Computed values

Crystal	Symmetry	System	Method	Remark	Result
Al₃Ir	P6₃/mmc	Pd substitutional on Ir, doped with 25% palladium	PBEsol+SOC	-	density of states within about 0.4 eV of the Fermi level 0.267 states/eV per atom
Ni₆Pt₂LaCaB₂	P6/mmm	-	TASK	doubtful: the average over energy may be far from the value at the Fermi level itself, and can even change the other way	density of states within about 0.4 eV of the Fermi level 0.354 states/eV per atom
Mg4Pt5Sn6	Cm	neutral Pt vacancy (site 1 of 5), 45-atom cell	HSE	-	density of states within about 0.4 eV of the Fermi level 0.325 states/eV per atom
Cu₄CaSbAs	Cmmm	-	MS0	-	density of states within about 0.4 eV of the Fermi level 0.241 states/eV per atom
Ti₆CO₂	P3̄1m	N substitutional on O, 1 in every 6 substituted	GGA-PBEsol	-	density of states within about 0.4 eV of the Fermi level 0.840 states/eV per atom
SnNbS₃Se	P3m1	As substitutional on S (site 6 of 6), 1 in every 18 substituted	r2SCAN+D3(BJ)	-	density of states within about 0.4 eV of the Fermi level 0.326 states/eV per atom
In₅AgY	P4/mmm	Cd substitutional on In (12-fold site), 1 in every 20 substituted	SCAN+rVV10	-	density of states within about 0.4 eV of the Fermi level 0.378 states/eV per atom
Nb5Pt	P-1	-	HSE	-	density of states within about 0.4 eV of the Fermi level 0.609 states/eV per atom
Al₂Co	P4/mmm	Cd substitutional on Al, 1 in every 16 substituted	WC	-	density of states within about 0.4 eV of the Fermi level 0.445 states/eV per atom
AlTi₂N	R3m	neutral interstitial Al, 28-site supercell	HSE	doubtful: the cell, or its vacuum, may be too small for this result	density of states within about 0.4 eV of the Fermi level 0.280 states/eV per atom
Hf2Ti2CN3	P4/mmm	S substituting for C, 1 in 4	LDA	-	density of states within about 0.4 eV of the Fermi level 0.392 states/eV per atom
CoCr₈	I4/mmm	neutral interstitial C atom, 27-site supercell	r²SCAN	-	density of states within about 0.4 eV of the Fermi level 0.798 states/eV per atom; spin polarisation near the Fermi level -1.87 %; net spin moment of the cell 7.327 μB; largest spin moment on one atom 1.702 μB